Compound	Symmetry	Functional	Formation energy per atom [eV per atom]
K3ScPu2O9	#164	r2SCAN meta-GGA	-2.71
AcRuAsH	#129	r2SCAN meta-GGA	-0.87
LaNiAg	#63	r2SCAN meta-GGA	-0.27
RaGa2SiS6	#1	r2SCAN meta-GGA	-1.22